Computed values

Compound & Space group & System & Method & Remark & Result \\
\hline
HfZr3O & R-3m, no. 166 & N-for-O substitution, 1/7 substitution & r2SCAN+D3(BJ) & - & electronic density of states near the Fermi level (within about 0.4 eV) 0.738 states/eV per atom \\
Ag2ZnSnS4 & I-42m & Ta substituting for Sn, 1 in 4 & SOGGA & doubtful & total magnetic moment per cell 0.482 μ_B; largest atomic spin magnetic moment 0.258 μ_B \\
Rb2VCl4Br2 & I4/mmm, no. 139 & - & mBEEF & doubtful: it includes the strain energy of another functional's geometry & formation energy from the elements -1.72 eV atom⁻¹ \\
La5Ru2Au & Fmmm & neutral Au vacancy, 32-atom cell & PBEsol & - & electronic density of states near the Fermi level (within about 0.4 eV) 0.932 states/eV per atom \\
Ir2PdNi & R-3m & - & MACE-MPA-0 (machine-learned potential) & - & formation energy from the elements 0.06 eV atom⁻¹ \\
Gd6AsO8 & P3 & middle pair & MS1 & doubtful & total magnetic moment per cell 82.76 μ_B; largest atomic spin magnetic moment 6.828 μ_B \\
MgY2Ag & - & (110) slab, thickness ≈ 10 Å & rev-vdW-DF2 & - & electronic density of states near the Fermi level (within about 0.2 eV) 1.080 states/eV per atom \\
cadmium metastannate (CdSnO3) & R3c, no. 161 & (11-20) surface plane, film 8.3 angstroms in thickness & GAM & - & ionization energy 6.34 eV \\